one Y atom on suspended graphene with a tetravacancy of one C and its three nearest neighbours, mono-H-terminated at all 6 rim atoms, at the energy maximum along the penetration reaction coordinate / r2SCAN+rVV10 / distance from the sheet's mid-plane: 0.00 Å / q_Bader(Y): 1.50 e / m_Hirshfeld(Y): 0.68 μB / total spin magnetic moment: 1 μB / d_min(Y–H): 2.18 Å / d_min(Y–C): 2.38 Å
one Y atom on free-standing pristine monolayer 1H-TaS2, at the transition state for passing through / rev-vdW-DF2 / distance from the sheet's mid-plane: 0.27 Å / q_Bader(Y): 1.75 e / m_Hirshfeld(Y): 0.00 μB / total spin magnetic moment: 0 μB / d_min(Y–S): 2.56 Å / d_min(Y–Ta): 3.18 Å
one Ca atom on free-standing graphene with a single C vacancy whose 3 rim atoms are replaced by N, at the transition state for passing through / r2SCAN+rVV10 / distance from the sheet's mid-plane: 0.61 Å / q_Bader(Ca): 1.52 e / m_Hirshfeld(Ca): 0.07 μB / total spin magnetic moment: 1 μB / d_min(Ca–C): 2.22 Å / d_min(Ca–N): 2.23 Å
one Zr atom on free-standing monolayer h-BN with a six-atom hole (one ring), where it lands / r2SCAN+rVV10 (remark: this method missed its lab check) / distance from the sheet's mid-plane: 0.00 Å
one Ti atom on suspended single-layer 1H-MoSe₂ with two adjacent Se2 double vacancies, each an empty column, at the energy maximum along the penetration reaction coordinate / r2SCAN+rVV10 / distance from the sheet's mid-plane: 0.82 Å / q_Bader(Ti): 1.30 e / m_Hirshfeld(Ti): 0.51 μB / total spin magnetic moment: 0 μB / d_min(Ti–Mo): 2.49 Å / d_min(Ti–Se): 2.55 Å
single Rh atom on unsupported monolayer hexagonal BN with a six-atom ring hole passivated by 6 H, one per rim atom, at the global energy minimum / r2SCAN+rVV10 / distance from the sheet's mid-plane: 0.74 Å / q_Bader(Rh): -0.04 e / m_Hirshfeld(Rh): 0.83 μB / total spin magnetic moment: 1 μB / d_min(Rh–H): 1.59 Å / d_min(Rh–B): 2.06 Å
single Sr adatom on a free-standing pristine 1H-MoSe₂ monolayer, in its adsorbed configuration / r2SCAN+rVV10 (remark: this method missed its lab check) / distance from the sheet's mid-plane: 3.94 Å
isolated Ca atom on a suspended pristine 1T-PtSe₂ monolayer, in its adsorbed configuration / r2SCAN+rVV10 (remark: this method missed its lab check) / distance from the sheet's mid-plane: 2.73 Å
lone rhodium adatom on suspended monolayer graphene with a subnanometre pore of one missing C6 ring, its 6 rim atoms replaced by oxygen, at the energy maximum along the penetration reaction coordinate / r2SCAN+rVV10 / distance from the sheet's mid-plane: 1.70 Å / q_Bader(Rh): 0.26 e / m_Hirshfeld(Rh): 1.17 μB / total spin magnetic moment: 1 μB / d_min(Rh–O): 2.35 Å / d_min(Rh–C): 2.64 Å
Bi adatom on free-standing h-BN monolayer containing a four-atom nanopore (one N and its three nearest neighbours) with one H attached to each of its 6 rim atoms, at the energy maximum along the penetration reaction coordinate / r2SCAN+rVV10 / distance from the sheet's mid-plane: 0.17 Å / q_Bader(Bi): 0.04 e / m_Hirshfeld(Bi): 0.63 μB / total spin magnetic moment: 1 μB / d_min(Bi–H): 2.42 Å / d_min(Bi–N): 2.71 Å
one antimony atom on a free-standing graphene sheet with a 21.8° tilt boundary of 5- and 7-membered carbon rings, in its adsorbed configuration / r2SCAN+rVV10 (remark: this method missed its lab check) / distance from the sheet's mid-plane: 3.57 Å
one Cu atom on free-standing graphene with a single C vacancy, at 4% biaxial tension, at the transition state for passing through / r2SCAN+rVV10 / distance from the sheet's mid-plane: 0.00 Å / q_Bader(Cu): 0.63 e / m_Hirshfeld(Cu): 0.76 μB / total spin magnetic moment: 3 μB / d_min(Cu–C): 1.78 Å / E_def of the sheet: 0.41 eV
one Au atom on suspended single-layer 1H-WS₂ with two adjacent S2 double vacancies, each an empty column, at the energy maximum along the penetration reaction coordinate / r2SCAN+rVV10 / distance from the sheet's mid-plane: 0.00 Å / q_Bader(Au): -0.41 e / m_Hirshfeld(Au): 0.07 μB / total spin magnetic moment: 1 μB / d_min(Au–W): 2.34 Å / E_def of the sheet: 2.45 eV
one Cr atom on free-standing graphene with a divacancy whose 4 rim atoms are replaced by N and O in turn, where it lands / r2SCAN+rVV10 (remark: this method missed its lab check) / distance from the sheet's mid-plane: 0.01 Å
Al adatom on suspended graphene with a double vacancy in which 4 of the edge carbons are substituted by N, in its adsorbed configuration / r2SCAN+rVV10 (remark: this method missed its lab check) / distance from the sheet's mid-plane: 0.02 Å
one W atom on free-standing monolayer 1H-TaS2 with one Ta vacancy, where it lands / rev-vdW-DF2 (remark: the same calculation in r2SCAN+rVV10 missed its lab check) / distance from the sheet's mid-plane: 0.00 Å
one Xe atom on free-standing graphene with a ten-atom hole (two fused rings) whose 8 rim atoms each carry one H, noncovalently adsorbed / r2SCAN+rVV10 / distance from the midplane of the sheet: 2.55 Å / lateral offset from the center of the defect: 0.06 Å / q_Bader(Xe): 0.01 e / nearest-neighbour Xe(guest)–H(sheet) separation: 3.39 Å / nearest-neighbour Xe(guest)–C(sheet) separation: 4.04 Å / maximum atomic displacement in the sheet: 0.17 Å
single Re adatom on substrate-free graphene with a Stone-Wales defect, in its adsorbed configuration / r2SCAN+rVV10 (remark: this method missed its lab check) / distance from the sheet's mid-plane: 1.24 Å
single Ni atom on free-standing graphene with a six-atom vacancy (one ring removed) whose 6 edge atoms are each terminated by one F, at the energy maximum along the penetration reaction coordinate / r2SCAN+rVV10 / distance from the sheet's mid-plane: 0.92 Å / q_Bader(Ni): 0.81 e / m_Hirshfeld(Ni): 0.28 μB / total spin magnetic moment: 0 μB / d_min(Ni–C): 1.84 Å / d_min(Ni–F): 1.87 Å
isolated Re atom on a suspended pristine 1T-TiS₂ monolayer, in its adsorbed configuration / r2SCAN+rVV10 (remark: this method missed its lab check) / distance from the sheet's mid-plane: 1.97 Å
Mn single atom on pristine GaSe monolayer, free-standing, in its adsorbed configuration / r2SCAN+rVV10 (remark: this method missed its lab check) / distance from the sheet's mid-plane: 3.07 Å
one Sb atom on a free-standing 1H-MoTe₂ monolayer with a top-bottom Te vacancy pair at the closest possible separation, in its adsorbed configuration / r2SCAN+rVV10 (remark: this method missed its lab check) / distance from the sheet's mid-plane: 2.12 Å
Hf on free-standing 1L h-BN with a single-ring hexavacancy, in its adsorbed configuration / r2SCAN+rVV10 (remark: this method missed its lab check) / distance from the sheet's mid-plane: 0.00 Å
single Nb atom on suspended 1H-MoS₂ monolayer with a 21.8° 5-7 tilt grain boundary having S-S bonds, in its adsorbed configuration / r2SCAN+rVV10 (remark: this method missed its lab check) / distance from the sheet's mid-plane: 0.00 Å
one hydrogen atom on defect-free free-standing hexagonal bilayer SiO₂, in the landing configuration / r2SCAN+rVV10 / distance from the midplane of the sheet: 3.58 Å / q_Bader(H): 0.01 e / magnetic moment in the PAW sphere of H: 0.38 μB / nearest-neighbour H(guest)–O(sheet) separation: 2.92 Å / nearest-neighbour H(guest)–Si(sheet) separation: 3.56 Å / maximum atomic displacement in the sheet: 0.03 Å
one Cu atom on free-standing pristine monolayer h-BN, at 4% biaxial tension, where it lands / r2SCAN+rVV10 (remark: this method missed its lab check) / distance from the sheet's mid-plane: 2.07 Å
one He atom on free-standing monolayer h-BN with a triangular nine-atom hole (six B and three N) whose 9 rim atoms each carry one H, noncovalently adsorbed / r2SCAN+rVV10 / distance from the midplane of the sheet: 1.89 Å / lateral offset from the center of the defect: 1.55 Å / q_Bader(He): 0.00 e / nearest-neighbour He(guest)–H(sheet) separation: 2.65 Å / maximum atomic displacement in the sheet: 0.01 Å / net magnetic moment: 0.00 μB
single Ga atom on suspended 1H-MoS₂ monolayer with a 21.8° 5-7 tilt grain boundary having Mo-Mo bonds, at the energy maximum along the penetration reaction coordinate / r2SCAN+rVV10 / distance from the sheet's mid-plane: 1.92 Å / q_Bader(Ga): 0.67 e / m_Hirshfeld(Ga): 0.26 μB / total spin magnetic moment: 1 μB / d_min(Ga–S): 2.30 Å / d_min(Ga–Mo): 2.66 Å
single Na atom on free-standing graphene with a six-atom vacancy (one ring removed) whose 6 edge atoms are each terminated by one H, at the energy maximum along the penetration reaction coordinate / r2SCAN+rVV10 / distance from the sheet's mid-plane: 0.00 Å / q_Bader(Na): 0.89 e / d_min(Na–H): 2.04 Å / E_def of the sheet: 0.62 eV
single Sr adatom on a free-standing pristine 1H-MoS₂ monolayer, at the energy maximum along the penetration reaction coordinate / r2SCAN+rVV10 / distance from the sheet's mid-plane: 0.30 Å / q_Bader(Sr): 1.28 e / m_Hirshfeld(Sr): 0.01 μB / total spin magnetic moment: 0 μB / d_min(Sr–S): 2.63 Å / d_min(Sr–Mo): 3.02 Å
one Na atom on free-standing pristine monolayer 1H-MoS2, at the transition state for passing through / r2SCAN+rVV10 / distance from the sheet's mid-plane: 0.00 Å / q_Bader(Na): 0.78 e / m_Hirshfeld(Na): 0.01 μB / total spin magnetic moment: 1 μB / d_min(Na–Mo): 2.27 Å / d_min(Na–S): 2.37 Å
Bi adatom on a free-standing 1T-PtSe₂ monolayer with a nearest-neighbour Se divacancy across the layer, one vacancy in the top and one in the bottom face, at the energy maximum along the penetration reaction coordinate / r2SCAN+rVV10 / distance from the sheet's mid-plane: 1.13 Å / q_Bader(Bi): 0.88 e / m_Hirshfeld(Bi): 0.08 μB / total spin magnetic moment: 1 μB / d_min(Bi–Pt): 2.64 Å / E_def of the sheet: 2.42 eV